{"formula": "ordered Mg0.4Zn0.6S", "sg": "Imm2", "xc": "HSE06", "calculated maximum gap around the Fermi energy [eV]": 3.704, "calculated electronic gap between occupied and empty levels [eV]": 3.704}
{"formula": "SnPdSc", "sg": "P-62c", "case": "neutral Sc_Pd center (10-fold site), 36-atom cell", "xc": "rMS-RPBEl", "DOS within ~0.4 eV of EF [states/eV per atom]": 0.465}
{"formula": "Ti3Te", "sg": "Pm-3m", "xc": "PET-OMat-S (machine-learned potential)", "volume [Å³ per atom]": 17.8}
{"formula": "Y4O", "sg": "Pm-3m", "case": "Hf substituting for Y (12-fold site), 1 in 32", "xc": "r2SCAN", "substitution energy E_sub [eV]": 0.14}
{"formula": "RhCa2", "sg": "I4/mcm", "case": "(1 0 1) surface, 4.6 Å film", "xc": "PBEsol", "WF [eV]": 2.91}
{"formula": "SnPSe3", "sg": "P21/c", "xc": "PBEsol", "calculated maximum gap around the Fermi energy [eV]": 1.163, "calculated electronic gap between occupied and empty levels [eV]": 1.163, "lab value": "band gap = 1.73 eV (single crystal)"}
{"formula": "SrMgNiGa", "sg": "R3m", "case": "(11-20) surface, 8.5 Å film", "xc": "HSE06", "calculated band-gap energy [eV]": 0.00}
{"formula": "Al4ZnO7", "sg": "C2/c", "case": "neutral Zn_Al center (site 2 of 2), 48-atom cell, from the pure elements", "xc": "PBEsol", "remark": "doubtful: the cell isn't fully relaxed", "defect formation enthalpy ΔHf [eV]": 6.19}